Within r²SCAN, the (0001) facet of Ti2AlC MAX phase (top layer Ti, then C) is found to have a work function of 4.73 eV.